Computed values

CH3CHCHC adsorbed on the Al/Ir-terminated IrAl(110) surface
functional: r²SCAN+rVV10//rev-vdW-DF2
remark: the same calculation in rev-vdW-DF2 missed its lab check
formation energy w.r.t. CH4(g) + H2(g): 4.28 eV

SiH2CH3 adsorbed on Co(0001)
functional: rev-vdW-DF2
remark: this method missed its lab check
energy of formation from CH4(g), SiH4(g) and H2(g): -1.58 eV

HfF adsorbed on the Si-terminated HfSi(210) surface (b < c < a)
functional: r²SCAN+rVV10//rev-vdW-DF2
remark: the same calculation in rev-vdW-DF2 missed its lab check
formation energy (reference species: Hf(s), HF(g), H2(g)): -1.23 eV

SiHF2(ads) on Mo(321)
functional: optB88-vdW//rev-vdW-DF2
remark: the same calculation in rev-vdW-DF2 missed its lab check
energy of formation from HF(g), SiH4(g) and H2(g): -4.54 eV